Simulation summary

| crystal | space group | theory | transverse elastic wave velocity in the polycrystal [km/s] | Debye temperature from elastic wave velocities [K] |
|---|---|---|---|---|
| CuAgBi$_{2}$O$_{4}$ | C2/m, No. 12 | SevenNet-l3i5 (machine-learned potential) | 1.625 | 206.6 |
| In$_{4}$Ga$_{3}$P$_{7}$ | R3m, No. 160 | GGA-PBEsol | 2.899 | 337.5 |